Calculated properties

the strontium gallium sulfide Sr8Ga16S31 (P1, #1) was studied in hybrid DFT (HSE06), where its heat of formation equals -1.30 eV atom⁻¹. K3SrCaY3Mn4O16 (P-1, #2) was studied in DFT (r2SCAN), where its density ρ equals 4.71 g/cm^3, its formation energy with respect to competing phases equals 30 meV atom⁻¹ and its cohesive energy equals 5.45 eV atom⁻¹. Within r²SCAN+rVV10, intermetallic CsLi2Bi (P6_3/mmc, #194) is found to have a net magnetic moment μ of 0.00 μB per atom. Within DD-r²SCANH with spin-orbit coupling, ScSeBr (Pmmn, #59) is found to have a bandgap difference (lowest direct − fundamental, DD-r2SCANH) of 0.05 eV. Within DFT (r2SCAN), the lutetium tantalum oxide Lu3TaO7 (P1, #1) (metal: Li) is found to have a reduction potential vs. Li of 1.12 V and a theoretical Li capacity of the first reduction plateau of 49 mAh/g. Within DFT (r2SCAN), the (100) surface of Cu2HgSiTe2S2 (C2) is found to have an ionization potential of 4.82 eV. BiSc(BO3)2 (R-3) was studied in DFT (r2SCAN), where its average volume per atom equals 11.4 Å³/atom. Within r²SCAN+rVV10, the copper magnesium indium selenide CuMg2InSe4 (Cm, #8) is found to have a calculated Eg of 0.25 eV. the calcium molybdenum oxide Ca3Mo2O9 (Pnma, #62) was studied in DFT (r2SCAN), where its energy gain upon hole self-trapping equals 0.56 eV and its hole polaron level depth (ε_pol − E_VBM) equals 1.30 eV. Within r²SCANh, Cu12Zn6TiSi5Te12S12 (C2, #5) is found to have a net magnetic moment μ of 0.00 μB per atom. Within DFT (r2SCAN), intermetallic Ni3Cu2 (I4/mmm, #139) is found to have an average volume per atom of 10.9 Å³/atom. Within DFT (r2SCAN), intermetallic Fe2ReIn (Cmcm, #63) is found to have an average volume per atom of 16.1 Å³/atom. Ti4TaN4 (I4/m) was studied in DFT (r2SCAN), where its net magnetic moment μ equals 0.00 μB per atom. Within DFT (r2SCAN), the hafnium selenide Hf2Se3 (Fddd, #70) is found to have a net magnetic moment μ of 0.00 μB per atom. Within hybrid DFT (HSE06), MgPH (Pnma) is found to have a calculated minimum direct band gap of 2.81 eV and a density ρ of 1.72 g/cm^3. Within DFT (r2SCAN), intermetallic Y3Pd6Al2 (Im-3m, #229) is found to have a rigidity modulus of 49 GPa and a Young modulus of 128 GPa. Within r²SCAN+rVV10, a (010) slab of strontium beryllium antimonide Sr2BeSb2 (Ibam, #72) is found to have a γ_surf of 0.61 J/m^2. LaMo6S8 (lanthanum molybdenum sulfide) (R-3, #148) was studied in DFT (r2SCAN), where its density ρ equals 5.71 g/cm^3, its formation energy with respect to competing phases equals -62 meV atom⁻¹, its cohesive energy equals 5.21 eV atom⁻¹ and its electronic DOS g(EF) equals 0.46 per eV per atom. CsBaBiTeO6 (F-43m, #216) was studied in DFT (r2SCAN), where its heat of formation equals -1.76 eV atom⁻¹. the lanthanum aluminum boride La2Al2B9 (I4/mmm, #139) was studied in DFT (PBEsol), where its incompressibility equals 141 GPa. K2NaSrCaY3Mn4O16 (P-1) was studied in DFT (r2SCAN), where its rigidity modulus equals 63 GPa and its Young modulus equals 161 GPa. the scandium cobalt silicide Sc2Co3Si5 (C2/c, #15) was studied in DFT (r2SCAN), where its rigidity modulus equals 90 GPa and its Young modulus equals 228 GPa. Within DFT (r2SCAN), the zirconium titanium nitride ZrTiN2 (Fd-3m, #227) is found to have an average volume per atom of 10.8 Å³/atom. Within DFT (r2SCAN), the silver niobium oxide Ag2Nb2O7 (R3m, #160) is found to have a maximum on-site magnetic moment of 0.73 μB, a spontaneous magnetization of 0.00 T, a spin polarization ratio at the Fermi energy (absolute value) of 0.00 % and an energy of the lowest non-ferromagnetic order relative to the ferromagnetic state of -5 meV per magnetic atom. the copper hafnium sulfide Cu4Hf7S16 (R-3m, #166) was studied in r²SCAN+rVV10, where its average volume per atom equals 20.4 Å³/atom. Within r²SCAN+rVV10, CaHf2N3 (P-3m1) is found to have a surface energy γ of the lowest-energy face in its most stable termination of 1.62 J/m^2 and an electron work function for the energetically most favorable surface orientation and termination of 1.84 eV. Within DFT (r2SCAN), intermetallic Lu2Hf3 (P2/m, #10) is found to have a rigidity modulus of 43 GPa and a Young modulus of 108 GPa. Within hybrid DFT (HSE06), LiSbTe2 (P-3m1, #164) is found to have a calculated minimum direct band gap of 1.19 eV and a calculated band gap with SOC of 0.72 eV. CaScMg7Sn (P4/mmm) was studied in DFT (r2SCAN), where its incompressibility equals 34 GPa. Within hybrid DFT (HSE06), Mn5Ge4O18 (C2/m, #12) is found to have a calculated Eg of 3.51 eV. Within DFT (r2SCAN), B3C3N2 (P-6m2, #187) is found to have a density ρ of 2.05 g/cm^3, a formation energy with respect to competing phases of 122 meV atom⁻¹ and a cohesive energy of 6.96 eV atom⁻¹. Fe4GeSi (P4/nmm) was studied in DFT (r2SCAN), where its average volume per atom equals 11.8 Å³/atom.